Calculated properties

At the r2SCAN level, Y2RhZn (Amm2) shows a L* of 79, an a* value of 1, a CIE 1976 b* coordinate of 4 and a CIELAB chroma C* of 4.
At the r2SCAN level, the Ti-Mn-Al compound Ti₄Mn₃Al (No. 123) shows a L* of 79, an a* value of -1, a CIE 1976 b* coordinate of 0.00 and a CIELAB chroma C* of 1.
At the r2SCAN level, the samarium osmium silicide SmOsSi₃ (No. 107) shows a L* of 78, an a* value of -1, a CIE 1976 b* coordinate of -2 and a CIELAB chroma C* of 2.
According to r2SCAN, the copper niobium sulfide CuNb₄S₈ (No. 194) has a L* of 64, an a* value of -1, a CIE 1976 b* coordinate of -8 and a CIELAB chroma C* of 8.
At the r2SCAN level, the Sc-Ir-Al compound ScIr₄Al₃ (No. 123) shows a L* of 73, an a* value of -4, a CIE 1976 b* coordinate of -3 and a CIELAB chroma C* of 5.
According to r2SCAN, the potassium titanium sulfide KTi₆S₈ (No. 147) has a L* of 66, an a* value of 7, a CIE 1976 b* coordinate of 1 and a CIELAB chroma C* of 7.
At the r2SCAN level, the Ti-Fe compound Ti₂Fe₃ (No. 139) shows a L* of 76, an a* value of 0.00, a CIE 1976 b* coordinate of 0.00 and a CIELAB chroma C* of 1.
At the r2SCAN level, the Y-Ir-Zn compound Y₂IrZn (No. 38) shows a L* of 77, an a* value of -1, a CIE 1976 b* coordinate of 1 and a CIELAB chroma C* of 1.
At the r2SCAN level, the strontium palladium tin germanide Sr₂Pd₄SnGe₃ (No. 115) shows a L* of 85, an a* value of -5, a CIE 1976 b* coordinate of 18 and a CIELAB chroma C* of 19.
At the r2SCAN level, the Fe-Co-Al compound FeCo₂Al₄ (No. 139) shows a L* of 78, an a* value of 2, a CIE 1976 b* coordinate of 7 and a CIELAB chroma C* of 7.
At the r2SCAN level, Mg2Ag8Au (C2/m) shows a L* of 95, an a* value of -4, a CIE 1976 b* coordinate of 18 and a CIELAB chroma C* of 19.
According to r2SCAN, the strontium palladium copper boride SrPd₃CuB (No. 191) has a L* of 81, an a* value of 0.00, a CIE 1976 b* coordinate of 3 and a CIELAB chroma C* of 3.
According to r2SCAN, the hafnium chromium arsenide HfCrAs₂ (No. 164) has a L* of 70, an a* value of 4, a CIE 1976 b* coordinate of -1 and a CIELAB chroma C* of 4.
At the r2SCAN level, the Fe-Rh-Pt compound Fe₂Rh₃Pt₂ (No. 65) shows a L* of 88, an a* value of 1, a CIE 1976 b* coordinate of 0.00 and a CIELAB chroma C* of 1.
According to r2SCAN, the Sr-Ni-Al compound SrNi₆Al₁₂ (No. 166) has a L* of 81, an a* value of -1, a CIE 1976 b* coordinate of 3 and a CIELAB chroma C* of 3.
At the r2SCAN+rVV10 level, the Ba-Sn-Bi compound Ba₃Sn₂Bi₂ (No. 12) shows a L* of 71, an a* value of -2, a CIE 1976 b* coordinate of 2 and a CIELAB chroma C* of 3.
According to r2SCAN, the Th-Pd-In compound Th₂Pd₂In (No. 127) has a L* of 78, an a* value of -1, a CIE 1976 b* coordinate of 6 and a CIELAB chroma C* of 6.
According to r2SCAN, the cobalt bismuth arsenide CoBiAs (No. 14) has a L* of 81, an a* value of 0.00, a CIE 1976 b* coordinate of -2 and a CIELAB chroma C* of 2.
According to r2SCAN, the Ta-Co-Ga compound Ta₂Co₃Ga (No. 194) has a L* of 79, an a* value of 2, a CIE 1976 b* coordinate of 0.00 and a CIELAB chroma C* of 2.
According to r2SCAN+rVV10, BaIrAs (P213) has a L* of 74, an a* value of -9, a CIE 1976 b* coordinate of 0.00 and a CIELAB chroma C* of 9.
According to r2SCAN, the Sc-Hf-Al compound ScHfAl (No. 194) has a L* of 72, an a* value of 2, a CIE 1976 b* coordinate of 2 and a CIELAB chroma C* of 2.
At the r2SCAN level, the niobium cobalt boride NbCo₂B₂ (No. 139) shows a L* of 79, an a* value of 0.00, a CIE 1976 b* coordinate of 7 and a CIELAB chroma C* of 7.
According to r2SCAN, the La-Mg-Ni-In compound La₂Mg₃Ni₂In (No. 8) has a L* of 81, an a* value of -1, a CIE 1976 b* coordinate of 1 and a CIELAB chroma C* of 1.
At the r2SCAN level, the Ca-Ga compound Ca₅Ga₆ (No. 65) shows a L* of 76, an a* value of 2, a CIE 1976 b* coordinate of 6 and a CIELAB chroma C* of 7.